DFT results

Task: estimate the PBEsol ΔSCF on HSE06 geometries result for an added In atom (bonded to 5 O at 2.01 to 2.13 Å; 5.1 Å into the amorphous Al2O3 from the interface) at In on Al's site (charge 0; 5.1 Å into the amorphous Al2O3 from the interface) in a stack of amorphous Al2O3 on amorphous InGaZnO4 (remark: atoms' shifts narrowly missed their lab check; one small model of the interface).
Answer: difference of the In 3d binding energy from that of gaseous InCl3 (the solid's counted on a scale that puts the mean O 1s line of the amorphous Al2O3 at 531 eV, and the gas's from the vacuum level) -8.90 eV